Calculated properties

| compound | system | method | computed Eg^dir [eV] |
|---|---|---|---|
| GeTe | 2D form, -0.5% biaxial strain in its plane | DFT (PBE) | 0.688 |